First-principles data

We ran optB86b-vdW on the (11-20) surface of RuNi2Cu2 (R-3m) (8.9 Å film) (remark: doubtful: it includes the strain energy of another functional's geometry) and found that its surface energy is 2.5 J/m2.
We ran HISS on a (110)-oriented NiTeO4 surface (No. 74) (6.4 Å thick film) (remark: not the ground state; doubtful: it includes the strain energy of another functional's geometry) and found that its surface energy is 1.6 J/m2.